Simulation summary

Compound  Case  Functional  Remark  Migration energy of the Y interstitial or interstitialcy along [-101] [eV]  Migration energy of the Y interstitial or interstitialcy along [1-21] [eV]
interfacial diffusion of Y at the Rh(111)/α-quartz SiO2(0001) coincidence interface with O termination  matched at 13:4 surface cells, rotated by 13.9°, SiO2 strained by -1.5% and -1.5%  RPBE  the same calculation in r2SCAN missed its lab check; an idealized interface; metastable, as the host can rebuild around the defect; the defect probably lies lower away from the interface  3.23  3.23